Simulation summary

Within r²SCAN+rVV10, the reaction SiCl4(g) → SiCl3* + Cl* (dissociative adsorption) at two neighbouring top atoms (bare Si and bare Si) on H-covered Si(111) surface, apart from the reacting sites (slab model with a 1.15 nm² lateral cell) (remark: not checked against measurements) is found to have an E_ads of the unreacted molecule (negative = bound) of -0.35 eV and a reaction energy from separated reactants to product of -2.58 eV.